Compound, Space group, System, Functional, Remark, ε(5+/3+) − Ev [eV], Ec − ε(5+/3+) [eV], ε(3+/2+) − Ev [eV], Ec − ε(3+/2+) [eV], ε(2+/+) − Ev [eV], Ec − ε(2+/+) [eV]
Bi6SeO12, "R-3, no. 148", native Bi interstitial, r²SCAN with HSE06 band edges, further charges may be stable, 0.66, 2.37, 0.87, 2.16, 0.97, 2.06